DFT results

formula	case	method	remark	minimum segregation energy over all sites, relative to a substitutional site in bulk Cu (negative if bound) [eV]
Mg impurity at the Σ7 (321)[-111] symmetric tilt grain boundary of face-centered cubic Cu	area per solute atom of 0.96 nm²	GGA-PBEsol	the same calculation in r2SCAN missed its lab check	-0.68